{"compound": "AsFe₂NSr (100) surface", "space_group": "Cmcm, no. 63", "system": "5.8 Å film", "method": "HSE12s", "maximum local spin moment [Bohr magnetons]": 3.137}
{"compound": "CoAs2O6", "space_group": "P-31m", "system": "(11-20) surface, 7.2 Å film", "method": "HSE06", "remark": "not the ground state", "maximum local spin moment [Bohr magnetons]": 2.708}
{"compound": "CrGaSe₃", "space_group": "Cmc2₁, no. 36", "method": "SOGGA", "maximum local spin moment [Bohr magnetons]": 2.961}
{"compound": "TlCuBiCl6", "space_group": "C2", "system": "(100) surface, 13.8 Å film", "method": "GAM", "maximum local spin moment [Bohr magnetons]": 0.458}
{"compound": "AlH₆Nd (112̄0) surface", "space_group": "R3̄m, no. 166", "system": "15.7 Å film", "method": "PBEsol+SOC", "remark": "doubtful", "maximum local spin moment [Bohr magnetons]": 2.825}
{"compound": "F₅GaHf", "space_group": "C2/c, no. 15", "system": "Nb(Hf) defect, 1 in 4", "method": "PBEsol", "remark": "doubtful: differences from other cells or methods may come from unequal k-meshes, smearings or other settings", "maximum local spin moment [Bohr magnetons]": 0.516}
{"compound": "Cl₆MoRb", "space_group": "R3̄m, no. 166", "method": "r²SCAN", "maximum local spin moment [Bohr magnetons]": 0.870}
{"compound": "MgMoF6", "space_group": "C2/m", "system": "sheet, 2 layers", "method": "vdW-DF-C09", "maximum local spin moment [Bohr magnetons]": 1.584}